First-principles data

Q: What does r2SCAN give for potassium diffusion via vacancies in AlRu [Pm-3m] (substitutional on the Al site, paired with V_Al) (remark: a structure wasn't relaxed in its final electronic state)?
A: The net Bader charge of the K atom in the transition state is 0.46 e, the m_K at the TS is 0 μB, the V_rel (saddle point) is 14.4 Å³, the shortest K–Ru separation in the transition-state geometry is 2.44 Å and the shortest K–Al separation in the transition-state geometry is 3.02 Å.